Simulation summary

Task: estimate the r2SCAN meta-GGA result for SnSi3GeC5 in C2221.
Answer: electron effective mass m* 0.36 m₀

Task: estimate the LAK result for sodium silver selenide (Na3Ag5Se4) in P-43m.
Answer: electron effective mass m* 0.07 m₀

Task: estimate the DFT (PBEsol) result for Cs2H4AsPO8 in Pm.
Answer: electron effective mass m* 0.58 m₀

Task: estimate the DFT (PBEsol) result for Cs2PbSnI5Cl in Pmmm.
Answer: electron effective mass m* 0.15 m₀

Q: What does rVV10 give for an isolated sheet of SnBiSbTe4 in R3m (2-layer slab)?
A: The electron effective mass m* is 0.10 m₀.

Q: What does DFT (PBEsol) give for Cs2Mg2Br3I3 in P-6m2?
A: The electron effective mass m* is 0.28 m₀.

Q: What does optB88-vdW give for WMoTe4 in C2/m (remark: doubtful)?
A: The electron effective mass m* is 0.58 m₀.

Q: What does rev-vdW-DF2 give for germanane (germanium monohydride) in P-3m1?
A: The electron effective mass m* is 0.05 m₀.

Task: estimate the DFT (PBE) result for scandium bismuth aluminum oxide (Sc2BiAlO6) in R3.
Answer: electron effective mass m* 0.90 m₀

Task: estimate the r²SCAN+D3(BJ) result for a sheet of HfSSe in C2/m (2 layers).
Answer: electron effective mass m* 0.51 m₀

Q: What does PBE+D3(BJ) give for Mg2SnGeO6 in Cm?
A: The electron effective mass m* is 0.26 m₀.

Q: What does PBE+rVV10L give for an isolated sheet of molybdomenite (lead selenite) (1 layer thick)?
A: The electron effective mass m* is 0.95 m₀.

Q: What does DFT (PBEsol) give for ScAlNb2O8 in C222 (remark: doubtful)?
A: The electron effective mass m* is 0.48 m₀.

Task: estimate the r2SCAN meta-GGA result for HgMgZn4S4Se2 in Cm.
Answer: electron effective mass m* 0.17 m₀

Task: estimate the DFT-LDA result for an isolated sheet of Zr2Se3S3 in Pm (1 layer thick).
Answer: electron effective mass m* 0.38 m₀

Task: estimate the DFT (PBEsol) result for lead aluminum tantalum oxide (Pb2AlTaO6) in Fm-3m.
Answer: electron effective mass m* 0.26 m₀

Q: What does DFT (PBE) give for an isolated sheet of niobium(V) oxide in P21/m (2-layer slab)?
A: The electron effective mass m* is 0.71 m₀.

Q: What does vdW-DF-cx give for W2MoS3Se3 in Cm (remark: doubtful)?
A: The electron effective mass m* is 0.55 m₀.

Task: estimate the DFT (PBEsol) result for Ti2SnGeO8 in Immm.
Answer: electron effective mass m* 0.57 m₀

Task: estimate the DFT (PBEsol) result for CaSrZr2O6 in Amm2.
Answer: electron effective mass m* 0.84 m₀

Q: What does DFT (PBE) give for molybdenum tungsten sulfide (MoW2S6) in Cm (remark: doubtful)?
A: The electron effective mass m* is 0.51 m₀.

Task: estimate the SCAN result for aluminum bismuth oxide (Al3BiO6) in R3.
Answer: electron effective mass m* 0.62 m₀

Task: estimate the DFT (PBEsol) result for vacancy-ordered double perovskite Cs2PtCl6 in Fm-3m.
Answer: electron effective mass m* 0.83 m₀

Task: estimate the vdW-DF-cx+U result for magnesium zinc selenide (MgZnSe2) in R3m.
Answer: electron effective mass m* 0.14 m₀

Task: estimate the LDA (VWN) result for cubic strontium fluoride in Fm-3m.
Answer: electron effective mass m* 0.50 m₀

Task: estimate the DFT (PBEsol) result for indium gallium aluminum oxide (In2GaAlO6) in R3.
Answer: electron effective mass m* 0.22 m₀

Task: estimate the DFT (PBEsol) result for scandium aluminum nitride (Sc2AlN3) in Cmc21.
Answer: electron effective mass m* 0.48 m₀

Task: estimate the DFT-LDA result for α-SnSe in Pnma.
Answer: electron effective mass m* 0.14 m₀

Q: What does rev-vdW-DF2 give for an isolated sheet of brucite-type CdH2O2 (2-layer slab)?
A: The electron effective mass m* is 0.34 m₀.

Task: estimate the DFT (PBEsol) result for B2Al2AsPSb2 in R3m.
Answer: electron effective mass m* 0.32 m₀

Q: What does DFT (PBE) give for HfSnSi2O8 in I-4?
A: The electron effective mass m* is 0.46 m₀.

Task: estimate the DFT (PBEsol) result for K3Na2Cl5 in Immm.
Answer: electron effective mass m* 0.42 m₀